Simulation summary

PBEsol ΔSCF on r2SCAN+rVV10 geometries run on Mo(110) (clean surface), Mo atom (in C12H11Mo; bonded to H and 9 C, and to 3 Mo of the surface) of reacted Mo(C6H6)2 (split into C12H11Mo (on Mo) and H (on Mo)), coverage 0.89 per nm² (remark: its lab check passed, but had no case like this; other products may be lower; less sure for a transition metal in a compound) finished: EB(Mo 3d5/2) (EF = 0, calibrated to one experimental line) = 227.94 eV, Mo 3d5/2 BE shift from the substrate signal = 0.05 eV